According to PET-MAD-S 1.6+D3(BJ) (machine-learned potential), orthorhombic K4Ag2AsBi (space group Amm2) (remark: without LO-TO splitting) has a maximum zone-center phonon frequency (no LO-TO splitting) of 207 cm-1. At the MACE-MPA-0 (machine-learned potential) level, trigonal SnSiC2 (space group P3m1) (biaxial ε∥ = -2.25%, (0001) plane) (remark: without LO-TO splitting) shows a maximum zone-center phonon frequency (no LO-TO splitting) of 718 cm-1. At the DFT (PBEsol) level, an atomically thin sheet of GeSe (strained -2% along both in-plane axes) (remark: without LO-TO splitting) shows a maximum zone-center phonon frequency (no LO-TO splitting) of 231 cm-1. At the MACE-MPA-0 (machine-learned potential) level, Ti2Cr2AlN3 (space group P63mc) (remark: without LO-TO splitting) shows a maximum zone-center phonon frequency (no LO-TO splitting) of 515 cm-1. At the DFT (PBEsol) level, orthorhombic InAlAsP (space group Pmn21) (remark: without LO-TO splitting) shows a maximum zone-center phonon frequency (no LO-TO splitting) of 415 cm-1. According to PBE+D3(BJ), rhombohedral Sn3S2Se4 (space group R3) (remark: without LO-TO splitting) has a maximum zone-center phonon frequency (no LO-TO splitting) of 295 cm-1. According to SevenNet-l3i5 (machine-learned potential), tetragonal Ca3MgO4 (space group P4/mmm) (remark: without LO-TO splitting) has a maximum zone-center phonon frequency (no LO-TO splitting) of 563 cm-1. At the DFT (r2SCAN) level, orthorhombic TaNbSb2 (space group Imm2) (remark: without LO-TO splitting) shows a maximum zone-center phonon frequency (no LO-TO splitting) of 228 cm-1.